Computed values

Sr3Sc2O5I2 in I4/mmm by r²SCAN+rVV10 => smallest vertical gap to the next band up among states near the conduction band edge 0.12 eV, minimum splitting between the top two valence bands near the VBM 0.00 eV, absolute CBM offset between spin channels 0.00 eV, energy separation between the VBM and the opposite-spin valence band edge 0.00 eV, max(⟨m$_{e}$*⟩, ⟨m$_{h}$*⟩) 1.22 m_e, average effective mass m* of the heavier charge carrier relative to that of the lighter one 1.43
O$_{23}$Si$_{12}$ in P1, No. 1 by r²SCAN => smallest vertical gap to the next band up among states near the conduction band edge 0.65 eV, minimum splitting between the top two valence bands near the VBM 1.29 eV, absolute CBM offset between spin channels 0.00 eV, energy separation between the VBM and the opposite-spin valence band edge 0.00 eV, max(⟨m$_{e}$*⟩, ⟨m$_{h}$*⟩) 0.88 m_e, average effective mass m* of the heavier charge carrier relative to that of the lighter one 1.11
I$_{3}$NZnZr in Pmmn, No. 59 by r²SCAN+rVV10 => smallest vertical gap to the next band up among states near the conduction band edge 1.67 eV, minimum splitting between the top two valence bands near the VBM 0.00 eV, absolute CBM offset between spin channels 0.00 eV, energy separation between the VBM and the opposite-spin valence band edge 0.00 eV, mean in-plane effective mass of electrons m$_{e}$* 0.30 m_e
Ca$_{2}$Cl$_{4}$PtTe$_{2}$ in P$\bar{3}$m1, No. 164 by r²SCAN => smallest vertical gap to the next band up among states near the conduction band edge 0.38 eV, minimum splitting between the top two valence bands near the VBM 0.00 eV, ⟨m$_{h}$*⟩ parallel to the layers (r²SCAN) 0.81 m_e
GaAlHfS5 in P-3m1 by r²SCAN+rVV10 => smallest vertical gap to the next band up among states near the conduction band edge 0.14 eV, minimum splitting between the top two valence bands near the VBM 0.00 eV, mean in-plane effective mass of electrons m$_{e}$* 0.36 m_e
Li10Hf2MoN8 in C2/m by r²SCAN => smallest vertical gap to the next band up among states near the conduction band edge 0.02 eV, minimum splitting between the top two valence bands near the VBM 0.01 eV, absolute CBM offset between spin channels 0.00 eV, energy separation between the VBM and the opposite-spin valence band edge 0.00 eV
Nb$_{3}$O$_{10}$Pb$_{2}$Rb in Pc, No. 7 by r²SCAN => smallest vertical gap to the next band up among states near the conduction band edge 0.02 eV, minimum splitting between the top two valence bands near the VBM 0.00 eV, absolute CBM offset between spin channels 0.00 eV, energy separation between the VBM and the opposite-spin valence band edge 0.00 eV